Simulation summary

Formula  Symmetry  Theory  Density [g/cm³]  Energy above competing phases [meV/atom]  Cohesive energy [eV/atom]  States at Fermi level [per eV per atom]
HfCuSi<sub>2</sub>  P4/nmm  DFT (r2SCAN)  8.22  8  5.37  0.34